DFT results

When Y on Hf's site in a stack of monoclinic HfO2(010) between TiN(001) electrodes (2.8 Å from the electrode's outer plane at interface 1, at a site bonded to 7 O, 9.4×10¹³ per cm²) is calculated with LAK (remark: one site in one model; not checked against measurements), the formation energy at the electrode's Fermi level (against hcp Y and hcp Hf) is -0.88 eV.